Simulation summary

| compound | symmetry | case | functional | remark | result |
|---|---|---|---|---|---|
| Cs2 F4 O1 Te1 | Cmcm | holes | HSE06+SOC | The holes are so heavy that they may hop rather than move in bands, which the calculation assumes | Seebeck coefficient at 900 K (doping 1e+18 per cm³) 874 μV/K; Seebeck coefficient at 900 K (doping 1e+19 per cm³) 676 μV/K; Seebeck coefficient at 900 K (doping 1e+20 per cm³) 477 μV/K; Seebeck coefficient at 900 K (doping 1e+21 per cm³) 278 μV/K |
| ordered In0.75Al0.25P | P-43m | substitutional manganese impurity at the indium site, under the most favorable growth conditions for the defect | r2SCAN with HSE06 band edges | - | formation energy with Fermi level in mid gap 0.78 eV |